DFT results

- SrCd2Br6 (0001) in P-31m, against: CdTe: DD-RSH-CAM, with the vacuum from r2SCAN+rVV10 depth of the valence band maximum below the vacuum level from DD-RSH-CAM 8.98 eV, electron affinity (EA) from the DD-RSH-CAM hybrid functional 3.27 eV